{"formula": "Cu3GeSe3S", "sg": "No. 8", "xc": "r²SCAN", "unscreened free-carrier plasma energy ħω_p [eV]": 2.95, "minimum Drude plasma frequency over polarization directions [eV]": 2.88, "lowest plasmon energy [eV]": 18.19, "solar-weighted absorptance of an optically thick sample [%]": 68, "daylight transmission at 10 nm thickness [%]": 62, "hyperbolic bandwidth [eV]": 0.00}
{"formula": "Ca3Pd5Ga2", "sg": "No. 127", "xc": "r²SCAN", "L* value": 85, "CIE 1976 a* coordinate": -5, "CIE b*": 15, "CIE 1976 a,b chroma": 15}
{"formula": "Ni6OF11", "sg": "No. 38", "xc": "r²SCAN+U", "shortest Ni–O bond length [Å]": 1.91, "shortest Ni–F bond length [Å]": 1.99}
{"formula": "NiRh2Ir", "sg": "No. 12", "xc": "r²SCAN", "nearest-neighbour spacing d(Rh–Rh) [Å]": 2.62, "shortest Ni–Ir bond length [Å]": 2.63}
{"formula": "C11H8Br3HgN3O", "sg": "C2/m", "xc": "r²SCAN+rVV10 shifted to the HSE06 gap", "energy at which direct absorption first reaches 1 per micrometre [eV]": 3.10, "calculated E_onset − E_g [eV]": 0.29, "energy at which direct absorption first reaches 10 per micrometre [eV]": 3.19, "direct absorption coefficient at 589 nm [per μm]": 0.00, "maximum theoretical PV efficiency for a 0.5-micrometer-thick absorber (direct absorption only) [%]": 3.6}
{"formula": "Zr2CuSb3", "sg": "No. 115", "xc": "r²SCAN", "number of 4d electrons per zirconium atom in filled states": 3.2, "E_F-referenced center of mass of the occupied Zr 4d partial DOS [eV]": -2.13, "number of 3d electrons per copper atom in filled states": 9.7, "E_F-referenced center of mass of the occupied Cu 3d partial DOS [eV]": -2.97, "number of 5s electrons per antimony atom in filled states": 1.6, "E_F-referenced center of mass of the occupied Sb 5s partial DOS [eV]": -9.40}
{"formula": "Rb2K2HgSb2", "sg": "No. 166", "xc": "r²SCAN+rVV10", "ΔE_f [eV per atom]": -0.54}
{"formula": "RbGdCuSe3", "sg": "No. 63", "xc": "HSE", "calculated bandgap energy [eV]": 0.00}
{"formula": "BaCa5Te6", "sg": "No. 12", "xc": "r²SCAN+rVV10", "mean Bader charge on barium atoms [e]": 1.37, "mean Bader charge on calcium atoms [e]": 1.49, "mean Bader charge on tellurium atoms [e]": -1.47}
{"formula": "Ag5Zn3", "sg": "P4/mmm", "xc": "r²SCAN", "mean imaginary part of the interband dielectric function from 800 to 2500 nm": 13}
{"formula": "MnGeO4", "sg": "No. 109", "xc": "r²SCAN+U", "average electron effective mass [m_0]": 1.00}
{"formula": "CaIn6Sn2", "sg": "No. 164", "xc": "r²SCAN", "L* value": 93, "CIE 1976 a* coordinate": 0.00, "CIE b*": 1, "CIE 1976 a,b chroma": 1}
{"formula": "Ca5Pd4", "sg": "No. 62", "xc": "r²SCAN", "number of 4d electrons per palladium atom in filled states": 9.7, "E_F-referenced center of mass of the occupied Pd 4d partial DOS [eV]": -2.77}
{"formula": "LaZn2Al2", "sg": "No. 139", "xc": "r²SCAN", "mean imaginary part of the interband dielectric function from 800 to 2500 nm": 30}
{"formula": "TlPbRuCl6", "sg": "No. 163", "xc": "r²SCAN+rVV10", "Ru NQCC (absolute value) [MHz]": 195, "highest NQR transition frequency for Ru [MHz]": 58.6, "electric field gradient V_zz at Cl [×10²¹ V/m²]": 13.2, "Cl quadrupolar asymmetry parameter η_Q": 0.67, "Cl NQCC (absolute value) [MHz]": 26.1, "highest NQR transition frequency for Cl [MHz]": 14.0}
{"formula": "YSn2Bi", "sg": "P4/mmm", "xc": "r²SCAN+rVV10", "Y 4d partial density of states at the Fermi level per eV per Y atom": 0.46, "Sn 5s partial density of states at the Fermi level per eV per Sn atom": 0.057, "Sn 5p partial density of states at the Fermi level per eV per Sn atom": 0.34, "Bi 6s partial density of states at the Fermi level per eV per Bi atom": 0.042, "Bi 6p partial density of states at the Fermi level per eV per Bi atom": 0.30}